First-principles data

| crystal | space group | case | theory | result |
|---|---|---|---|---|
| ScRhPtIn | I$\bar{4}$m2 | - | mBEEF | density of states N(E) averaged over approximately E$_{F}$ ± 0.2 eV 0.269 states/eV per atom; Fermi-surface average of v$_{F}$ 7.543 10⁵ m/s |
| HfAuAl(11$\bar{2}$0) surface | P6$_{3}$/mmc | 4.4 Å slab | DFT (r2SCAN) | density of states N(E) averaged over approximately E$_{F}$ ± 0.2 eV 0.694 states/eV per atom |
| TaNb$_{3}$C$_{2}$N$_{2}$(11$\bar{2}$0) surface | P$\bar{6}$m2 | 4.5 Å slab | hybrid DFT (HSE06) | density of states N(E) averaged over approximately E$_{F}$ ± 0.2 eV 0.504 states/eV per atom |
| Ag$_{6}$InAl(11$\bar{2}$0) surface | R$\bar{3}$ | 7.6 Å slab | hybrid DFT (HSE06) | density of states N(E) averaged over approximately E$_{F}$ ± 0.2 eV 0.289 states/eV per atom |
| Fe$_{7}$Ni$_{3}$ | C2/m | - | DFT (r2SCAN) | density of states N(E) averaged over approximately E$_{F}$ ± 0.2 eV 0.751 states/eV per atom; spin polarisation in the vicinity of the Fermi level -65.88 %; maximum spin magnetic moment on a single atom 2.782 μB |
| Fe$_{3}$Al$_{2}$Si(10$\bar{1}$0) surface | P6$_{3}$/mmc | 4.1 Å slab | hybrid DFT (HSE06) | density of states N(E) averaged over approximately E$_{F}$ ± 0.2 eV 0.156 states/eV per atom; spin polarisation in the vicinity of the Fermi level 21.34 %; maximum spin magnetic moment on a single atom 2.871 μB |
| YIr$_{2}$B$_{2}$(010) surface | Fddd | 4.6 Å slab | DFT (r2SCAN) | density of states N(E) averaged over approximately E$_{F}$ ± 0.2 eV 0.624 states/eV per atom |
| Y$_{2}$PtTe | - | (11$\bar{2}$0)-oriented film, ca. 10 Å thick, in the ordered crystal's own setting, outermost Pt sites occupied by Pd | DFT (LDA) | density of states N(E) averaged over approximately E$_{F}$ ± 0.2 eV 0.567 states/eV per atom |
| YNbSi | P4/nmm | (100) surface, 9.9 Å film | DFT (r2SCAN) | density of states N(E) averaged over approximately E$_{F}$ ± 0.2 eV 0.963 states/eV per atom |
| Mg$_{3}$ZnIn(001) surface | C2/m | 9.3 Å slab | DFT-PBEsol | density of states N(E) averaged over approximately E$_{F}$ ± 0.2 eV 0.400 states/eV per atom |
| CaMg$_{2}$Y$_{3}$(110) surface | P4/mmm | 7.9 Å slab | hybrid DFT (HSE06) | density of states N(E) averaged over approximately E$_{F}$ ± 0.2 eV 0.774 states/eV per atom |
| AgInSn3 | C2/m | (001) surface, 17.4 Å film | DFT (LDA) | density of states N(E) averaged over approximately E$_{F}$ ± 0.2 eV 0.475 states/eV per atom |
| CrRh$_{5}$(10$\bar{1}$0) surface | P$\bar{6}$2m | 12.0 Å slab | optB88-vdW | density of states N(E) averaged over approximately E$_{F}$ ± 0.2 eV 1.475 states/eV per atom |
| YZr$_{5}$In$_{6}$(001) surface | Immm | 20.0 Å slab | DFT-PBEsol | density of states N(E) averaged over approximately E$_{F}$ ± 0.2 eV 0.839 states/eV per atom |
| Hf$_{3}$IrAl$_{3}$Si$_{2}$ | P$\bar{6}$2m | - | MGGAC | density of states N(E) averaged over approximately E$_{F}$ ± 0.2 eV 0.523 states/eV per atom |
| CaZn$_{2}$GaAl | - | (100)-oriented film, ~10 Å thick ({100} of the parent tetragonal lattice), outermost Al replaced by Cd | HSEsol | density of states N(E) averaged over approximately E$_{F}$ ± 0.2 eV 0.413 states/eV per atom |